* Ir(111), with a quarter layer of O in fcc hollows (2×2), F atom (bonded to Ta, and to Ir of the surface; one of 2 alike) of intact adsorbed TaF5, coverage 0.98 per nm²: r2SCAN+rVV10 (remark: a bond of the surface opens) d_F-Ta 2.08 angstrom, distance from adsorbate F to the bonded surface Ir atom 2.12 angstrom, Δz above the uppermost heavy atom of the adsorbate-free surface 0.9 angstrom